First-principles data

Formula & Symmetry & System & Method & Remark & Result \\
\hline
LaYOs4 intermetallic & No. 216 & - & r²SCAN & - & density of states within about 0.4 eV of the Fermi level 1.040 states/eV per atom \\
Rb2CrH5 (rubidium chromium hydride) & No. 123 & Co(Cr) center, 1/4 substitution & PBEsol+SOC & not the ground state & net spin moment of the cell 9.008 μB; largest spin moment on one atom 2.903 μB; largest orbital moment on one atom, in size 0.017 μB \\
LaVO4 & I41/a & (001) surface, 5.9 Å film & r²SCAN & - & electron affinity 3.37 eV \\
Sr2CaAg6 intermetallic & - & (10-10) surface slab, ~7 Å thick ({11-20} of the parent hexagonal lattice) & HSE & doubtful: the k-mesh, or the interpolation on it, may be too coarse & density of states within about 0.2 eV of the Fermi level 0.247 states/eV per atom \\
HfCuZn & P31m & Cd substituting for Cu (next to 6 Hf and 3 Zn), 1 in 9 & GGA-PBEsol & - & substitution energy 1.02 eV \\
Ag5Cu intermetallic & - & (010) surface slab, t_film ≈ 8 Å, surface ∥ parent {11-20}_hex, Cd replacing the outermost Ag & HSE & - & work function 3.86 eV \\
Co2Ni3Al2 intermetallic & No. 12 & (100) surface plane, 11.2 Å thick layer & HISS & doubtful: the cells may be in different spin or electronic states, so their differences needn't come from the stated change & largest spin moment on one atom 1.919 μB \\
Sn2Ge3 (tin germanide) & No. 15 & Bi(Sn) center (next to 4 Ge), 1/12 substitution & GGA-PBEsol & - & density of states within about 0.4 eV of the Fermi level 0.182 states/eV per atom \\
GeSiCSn & No. 8 & Ga(Si) center (site 3 of 3), x_Ga = 8.33% & optPBE-vdW & - & density of states within about 0.4 eV of the Fermi level 0.106 states/eV per atom \\
BaTeSe & No. 44 & - & MS-B86bl & - & density of states within about 0.2 eV of the Fermi level 0.201 states/eV per atom \\
Mg2Ge (magnesium germanide) & No. 189 & (10-10) surface plane, 18.5 Å thick layer & MS-B86bl & - & density of states within about 0.2 eV of the Fermi level 0.205 states/eV per atom \\
Al2CuPt2FeTi2 & No. 115 & Li(Cu) center, 1/4 substitution & MACE-MPA-0 (machine-learned potential) & - & substitution energy -0.30 eV \\